Na2BeSb (R-3m) | r2SCAN | magnetization M 0.0 μB per atom
AgC4N3 (Cmcm) | r2SCAN | magnetization M 0.0 μB per atom
Sr3LaSb3 (R3c) | r2SCAN | magnetization M 0.0 μB per atom
Th2Se4SCl (Pmm2) | r2SCAN+rVV10 | magnetization M 0.0 μB per atom
Ca2NiIrN2 (Pmmm) | r2SCAN | magnetization M 0.0 μB per atom
K2YInCl6 (Fm-3m) | r2SCAN+rVV10 | magnetization M 0.0 μB per atom
Rh3InPb2 (P63/mmc) | r2SCAN+rVV10 | magnetization M 0.0 μB per atom
RePtB (R-3m) | r2SCAN | magnetization M 0.0 μB per atom
ScF3 (P6/mmm) | r2SCAN | magnetization M 0.0 μB per atom
Y2MgAl3 (R-3m) | r2SCAN | magnetization M 0.0 μB per atom
CaTi2N3 (Pmmn) | r2SCAN | magnetization M 0.0 μB per atom
BaBe4As3 (P4/mmm) | r2SCAN | magnetization M 0.0 μB per atom
CuGaAl (P4/nmm) | r2SCAN | magnetization M 0.0 μB per atom
TaAu2 (P6/mmm) | r2SCAN | magnetization M 0.0 μB per atom
Na3VOS3 (R3m) | r2SCAN+rVV10 | magnetization M 0.0 μB per atom
Ta4NiH5 (I-4m2) | r2SCAN | magnetization M 0.0 μB per atom
CuGaGe2P4 (P-42m) | r2SCAN | magnetization M 0.0 μB per atom
Na2BaSnS4 (I-42m) | r2SCAN | magnetization M 0.0 μB per atom
Cs3SbSe4 (Cmc21) | r2SCAN+rVV10 | magnetization M 0.0 μB per atom
LiCaB (Pnma) | r2SCAN | magnetization M 0.0 μB per atom
Cs2WCl6 (I4/mmm) | r2SCAN+rVV10 | magnetization M 0.0 μB per atom
B19 WIr | r2SCAN | magnetization M 0.0 μB per atom
Na6HSe2Cl (Fm-3m) | r2SCAN+rVV10 | magnetization M 0.0 μB per atom
fresnoite (Ba2TiSi2O8) | PBEsol | magnetization M 0.0 μB per atom
Sr3Cu2S2F4 (I4/mmm) | optB86b-vdW | magnetization M 0.0 μB per atom
CaZrO2 (R-3m) | r2SCAN | magnetization M 0.0 μB per atom
Li2NiSi (P63/mmc) | PBEsol | magnetization M 0.0 μB per atom
CeCo2B2C (I4/mmm) | r2SCAN | magnetization M 0.0 μB per atom
K2LiAlH3F3 (R3m) | r2SCAN+rVV10 | magnetization M 0.0 μB per atom
SrSb2SeF (I4/mmm) | r2SCAN+rVV10 | magnetization M 0.0 μB per atom
BiW2O6 (P4/mmm) | r2SCAN | magnetization M 0.0 μB per atom
Tl2SnF6 (P-3m1) | r2SCAN+rVV10 | magnetization M 0.0 μB per atom